tetragonal MnPtSrGe2 (I-4m2) | PBEsol+DMFT | largest lasting moment of a d shell in the paramagnet 2.915 μB | largest instantaneous moment of a d shell 3.230 μB
cubic RbCs2SbF6 (Fm-3m) | r2SCAN | median energy of the optical transitions 11.85 eV
monoclinic Al7Ni2Nb2Ta (Cm) | BEEF-vdW | volume 15 Å³ per atom
ScFeC2 (Amm2), +1.6% biaxial strain in the (001) plane | PBEsol | volume 10 Å³ per atom
tetragonal Sn4InPd (P4/mmm) | WC | density of states within about 0.2 eV of the Fermi level 0.434 states/eV per atom
rhombohedral LaLi2RbCl6 (R-3) | r2SCAN (remark: doubtful) | hole mass (harmonic mean over directions) 1.847 m_e
GdY3Lu4O12 (Pm) | SevenNet-0 (machine-learned potential) | volume 14 Å³ per atom
cubic Sn3As4 (P-43m), under 3 GPa pressure | r2SCAN | volume 26 Å³ per atom